When the Cd_{Ru} defect (site 1 of 3) in Ru7B3 [P6_3mc, No. 186] (1/28 substitution) is calculated with HSE06, the ΔE_sub is 1.6 eV.
When Ba4SrPbCa2Se6S2 [P1, No. 1] is calculated with PET-MAD-S 1.6 (machine-learned potential), the G_Hill is 27.82 GPa, the VRH Young's modulus is 69.26 GPa, the max. Γ phonon freq. (computed cell) is 203.5 1/cm, the ΔH_mix relative to Ba2SrCaSe3S (P1) and Ba2PbCaSe3S (P1) is 1.543 meV/atom, the polycrystalline Poisson's ratio ν (Hill average) is 0.245 and the aggregate compressional wave velocity VP is 4.122 km s⁻¹.
We ran r2SCAN on Ba2IrGaN [P4/mmm, No. 123] (remark: doubtful: the cell's symmetry or starting geometry may have kept it from a lower structure) and found that its cell parameter a is 5.872 Å and its lattice parameter c is 3.746 Å.
We ran PBEsol on the Pt_{Zn} defect in zinc-blende ZnTe (1/16 substitution) (remark: doubtful: the moment doesn't fit the electron count, so bands are partly filled on this k-mesh) and found that its M_tot per cell is 0.889 μ_B and its largest on-site spin moment is 0.273 μ_B.
When InGa3As2Sb2 [Cmm2, No. 35] is calculated with PBE0-1/3, the theoretical largest energy gap near the Fermi level is 1.356 eV and the theoretical energy gap between occupied and unoccupied states is 1.356 eV.
We ran LDA on the Ga_{In}^0 defect in InGaSSe [Pmn2_1, No. 31] (32-atom supercell, referenced to the pure elements) (remark: doubtful: it includes the strain energy of another functional's geometry) and found that its defect formation enthalpy ΔHf is 0.1 eV.
When a (100)-oriented surface of Y2Au2Bi [P4/mbm, No. 127] (thickness t = 11.8 Å) is calculated with PBEsol, the surface energy γ is 1.2 J/m².
When In5Te2Se2S [R3m, No. 160] is calculated with r2SCAN, the lowest q = 0 optical phonon frequency ν_opt (minus sign if imaginary) is 29.48 1/cm.
We ran HSE06 on the Mg_{Bi} defect in CaBi2O4 [C2/m, No. 12] (1/8 substitution) and found that its theoretical largest energy gap near the Fermi level is 2.536 eV, its theoretical energy gap between occupied and unoccupied states is 0.000 eV, its M_tot per cell is 1 μ_B and its largest on-site spin moment is 0.193 μ_B.
When the Fe_{Ni}^0 defect (next to 4 B, 1 Fe and 10 Ni) in FeNi3B2 [C2, No. 5] (36-atom supercell, referenced to the pure elements) is calculated with vdW-DF-cx (remark: doubtful: it includes the strain energy of another functional's geometry), the defect formation enthalpy ΔHf is 0.2 eV.
We ran PBEsol on Zr4VCN4 [P1, No. 1] and found that its D(E) averaged from about 0.4 eV below to about 0.4 eV above EF is 0.389 states/eV per atom.
When the Mo_{Nb}^0 defect in Ti2NbMo5 [I4/mmm, No. 139] (calculated in a cell of 32 atoms) is calculated with HSE03, the D(E) averaged from about 0.4 eV below to about 0.4 eV above EF is 0.892 states/eV per atom.
We ran LAK on a (11-20)-oriented surface of MgBe2P2 [P-3m1, No. 164] (thickness t = 7.3 Å) (remark: doubtful: it includes the strain energy of another functional's geometry) and found that its surface energy γ is 0.8 J/m².
When Pd substituting for Au in TiAu2Cu [P4/mmm] (1 in 16) is calculated with HSE06, the D(E) averaged from about 0.4 eV below to about 0.4 eV above EF is 0.372 states/eV per atom, the spin polarization near EF is 16.55 %, the M_tot per cell is 7.633 μ_B and the largest on-site spin moment is 0.827 μ_B.
When SnWMoSe3S3 [Cm, No. 8] is calculated with SOGGA (remark: doubtful: the gap is so narrow that the bands may be crossed or inverted), the theoretical bandgap energy is 0.0 eV.
We ran r2SCAN on the O_{i}^0 defect in AlSeO4F [P-1, No. 2] (calculated in a cell of 28 atoms) and found that its theoretical largest energy gap near the Fermi level is 3.450 eV and its theoretical energy gap between occupied and unoccupied states is 3.450 eV.
When the Te_{i}^0 defect in Sr4CaTe5 [I4/mmm, No. 139] (calculated in a cell of 30 atoms) is calculated with DD-RSH-CAM, the theoretical largest energy gap near the Fermi level is 2.338 eV and the theoretical energy gap between occupied and unoccupied states is 2.338 eV.
When a (100)-oriented surface of KFeAgF6 [C2, No. 5] (thickness t = 8.8 Å) is calculated with optB88-vdW (remark: doubtful: it includes the strain energy of another functional's geometry), the surface energy γ is 0.5 J/m².
We ran PET-OMat-S (machine-learned potential) on Mn4InCo7Si4 [Amm2] (middle pair) and found that its defect pairing energy (negative when pairing is favourable) is -0.387 eV.
When the (101) surface of ThCr2Si2-type BaRu2As2 [I4/mmm] (11.8 Å film) is calculated with r2SCAN, the surface energy γ is 1.3 J/m².
We ran r2SCAN on Ge3Se2Te [P2_1/m, No. 11] (remark: doubtful: it includes the strain energy of another functional's geometry) and found that its formation energy per atom is -0.1 eV per atom.
We ran r2SCAN on Au8Ga3Sn2 [C2/m, No. 12] and found that its formation energy per atom is -0.1 eV per atom.
We ran r2SCAN+D3(BJ)-ATM on the Sr_{Ba} defect in double perovskite Ba2CdReO6 (1/8 substitution) and found that its D(E) averaged from about 0.4 eV below to about 0.4 eV above EF is 0.352 states/eV per atom, its spin polarization near EF is 92.30 %, its M_tot per cell is 4 μ_B and its largest on-site spin moment is 0.550 μ_B.
We ran r2SCAN+SOC on a (010)-oriented surface of Pd3Au4Cu [C2/m, No. 12] (thickness t = 8.0 Å) and found that its D(E) averaged from about 0.2 eV below to about 0.2 eV above EF is 0.492 states/eV per atom.
We ran PET-OMat-S (machine-learned potential) on a neutral Ge vacancy (next to 1 Ge and 3 Si) in SiGe [Amm2] (under +1.5% of biaxial strain in the (10-10) plane, 32-atom cell, Ge-rich) (remark: doubtful: the cell, or its vacuum, may be too small for this result) and found that its defect formation enthalpy ΔHf is 3.0 eV.
When the Pt_{Ge}^0 defect (9-fold site) in Ca2PtGe2 [C2/m, No. 12] (calculated in a cell of 30 atoms) is calculated with r2SCAN, the largest displacement magnitude among host-lattice atoms is 0.168 Å.
When RuOsPO5 [C2/c, No. 15] is calculated with MACE-MPA-0 (machine-learned potential), the G_Hill is 38.19 GPa, the VRH Young's modulus is 103.2 GPa, the max. Γ phonon freq. (computed cell) is 910.9 1/cm, the ΔH_mix relative to Os2PO5 (I41/amd) and Ru2PO5 (I41/amd) is -11.66 meV/atom, the polycrystalline Poisson's ratio ν (Hill average) is 0.351 and the aggregate compressional wave velocity VP is 4.777 km s⁻¹.
When a neutral K vacancy (site 1 of 2) in K3In2Br5 [I4/mmm] (30-atom cell, from the pure elements) is calculated with HSE06 (remark: doubtful: it includes the strain energy of another functional's geometry), the defect formation enthalpy ΔHf is 3.5 eV.
When InBiO2 [R-3m] is calculated with LDA (remark: doubtful), the D(E) averaged from about 0.4 eV below to about 0.4 eV above EF is 0.201 states/eV per atom.
When NiAg8 [I4/mmm, No. 139] is calculated with EAM (force field) (remark: without LO-TO splitting), the top zone-centre optical mode is 165 1/cm.
We ran r2SCAN on the v_{As}^0 defect (site 4 of 4) in Al2PAs [P3m1, No. 156] (64-atom supercell, referenced to the pure elements) and found that its defect formation enthalpy ΔHf is 4.4 eV.
When Cu3Sn [P6_3/mmc, No. 194] is calculated with MS-PBEl, the D(E) averaged from about 0.4 eV below to about 0.4 eV above EF is 0.255 states/eV per atom.